Simulation summary

* polar Pca2₁ HfO2 containing La on 12.5% of cation sites together with compensating O-site vacancies on 3.12% of O sites, (111) film, in-plane biaxial strain 0%, a single quasi-random Hf28La4O62 configuration: r2SCAN+rVV10 (remark: not checked against measurements) calculated VBM–CBM gap (counting any defect levels) 4.5 eV
* NH2/NH-terminated β-Si3N4(0001) (6.0 NH2 nm⁻², 6.0 NH nm⁻²), reaction N-HfCl3* + NH3 → N-HfCl2(NH2)* + HCl (co-reactant's ligand exchange; following N-H* + HfCl4 → N-HfCl3* + HCl; the grafted Hf is bonded to one N and three NH2 of the surface), slab model with a 1.50 nm² lateral cell: RPBE//r2SCAN+rVV10 (remark: r2SCAN+rVV10 missed its lab check on barriers) energy barrier measured from the adsorbed state 1.47 eV, apparent activation energy (TS relative to the separated reactants) 1.28 eV, Ea,rev (from an intermediate) 1.01 eV, energetic span of the reaction path, desorption included (largest rise from any state to a later one) 1.47 eV
* cubic boron nitride (No. 216), B self-interstitial, charge +2, spin 1/2, about C3v symmetry, nucleus: B with 3 N at 1.48 Å and 3 B at 1.72 Å, part of the defect and with the most spin: HSE06 (remark: this charge is never the stable one) nuclear quadrupole coupling constant of ¹¹B -1.90 MHz, electric field gradient asymmetry parameter 0.00, spin-up minus spin-down electron count in the atom's Voronoi cell 0.517 electrons, s-orbital spin population in the atom's PAW sphere 0.029 electrons, atomic p spin population ρp (PAW sphere) 0.385 electrons
* silanol-terminated SiO2 (α-cristobalite, (101) face) with 4.9 single ≡Si–OH sites per nm², N atom (in C6H6N; bonded to H and C, and to Si of the surface) of the adsorbed product of the step OH* + aniline → NHPh* + H2O, areal coverage of 0.61 per square nanometer: r2SCAN on r2SCAN+rVV10 geometries (remark: the product may have lower forms) atoms-in-molecules (AIM) charge on N in the ground state -1.64 e, final-state Bader charge of N, including the core-hole charge -1.41 e, number of electrons gained by the adsorbate on core-hole formation from Bader analysis, which overestimates the charge transfer 0.17
* the aqueous cleavage of the Si-C bond of SiF3-CH3 (a cluster model of a low-k organosilicate) by OH⁻, no further explicit waters, etchant at 1 mol/L, associative path: ωB97M-V/C-PCM//B3LYP-D4 (remark: this method missed its lab check; with so few waters the separated reactants lie too high, so the etchant seems too reactive) free energy of activation ΔG_act (25 °C, max. rise from reactants or any prior minimum) 153.5 kJ/mol, per-bond log10 TST rate (rate in s⁻¹) for 1 M etchant at T = 25 °C -14.1
* low-density a-InGaZnO4 (ρ = 4.75 g/cm³), O atom (neighbours Ga at 1.83 Å (which has 4 O), Zn at 1.86 Å (3 O), Ga at 1.92 Å (3 O); 2.27 Å from the defect) at an O vacancy (charge 0; the missing O was bonded to 1 In, 1 Ga and 1 Zn; nearest metals Ga at 1.5 Å, In at 1.9 Å, Zn at 2.2 Å, Ga at 3.3 Å and Ga at 3.4 Å): LAK on r2SCAN geometries (remark: such values missed their lab check; a learned potential made the glass) C_Q (e²qQ/h) of ¹⁷O 3.65 MHz, quadrupolar asymmetry parameter ηQ 0.73
* TiO2 in the anatase structure, I41/amd film in (001) orientation, strained -2% along both in-plane directions: HSE06 on r2SCAN+rVV10 geometries (remark: not checked against measurements) calculated VBM–CBM gap 3.9 eV
* Ge–O bond cleavage in Ge(OH)3-OGe(OH)3 (GeO2 cluster model) by acetic acid in aqueous solution, with 3 extra explicit water molecules and 1 M etchant, via an associative route: r2SCAN-D4/SMD//B3LYP-D4 (remark: this method missed its lab check) free energy of activation ΔG_act (25 °C, max. rise from reactants or any prior minimum) 35.0 kJ/mol, per-bond log10 TST rate (rate in s⁻¹) for 1 M etchant at T = 25 °C 6.7